When layered h-Al₀.₇₅Sc₀.₂₅N (constrained flat) doped with 2.08 cat.% Mg and with O on 2.08% of the anion sites (zero pressure, one Al₃₅Sc₁₂MgN₄₇O SQS) is calculated with r2SCAN+rVV10 (remark: not checked against measurements), the energy relative to the wurtzite phase is 111.9 meV per formula unit.